{"compound": "Cu2ZnSiS2Se2", "space_group": "Fmm2", "system": "at 4 GPa", "method": "HLE16", "remark": "doubtful", "harmonic mean of the directional hole effective masses [mₑ]": 0.881}